Q: What does HSE give for NaLi2AgIn2Ga2S8 (C2)?
A: The theoretical band gap is 2.97 eV.

In experiments on bulk AgSbS2 (phase not stated), the band gap is 1.72 eV.
Q: What does HSE12 give for the (001) facet of AgSbS₂ (silver antimony disulfide) (P2/c) (film thickness 10.8 Å)?
A: The theoretical band gap is 2.35 eV.

Task: estimate the HLE17 result for the (11-20) surface of Al4N2PAs (P3m1) (3.5 Å film).
Answer: theoretical band gap 3.17 eV

Task: estimate the BLYP result for the (100) facet of LaFeCN (P4/nmm) (film thickness 7.2 Å).
Answer: theoretical band gap 0.00 eV

Task: estimate the HSE result for the (010) facet of KCN₆O₂ (P1̄) (film thickness 12.1 Å).
Answer: theoretical band gap 4.61 eV

As measured, bulk La2O3 (P-3m1) has a band gap of 6.0 eV (indirect, approximate).
Q: What does HSE give for the (0001) facet of La₂O₃ (lanthanum sesquioxide) (R3̄c) (film thickness 5.1 Å)?
A: The theoretical band gap is 3.31 eV.

Task: estimate the HSE result for Fe₇Si (I4/mmm).
Answer: theoretical band gap 0.00 eV

Task: estimate the HISS result for the (11-20) surface of BeZn4S5 (R3m) (7.4 Å film).
Answer: theoretical band gap 4.38 eV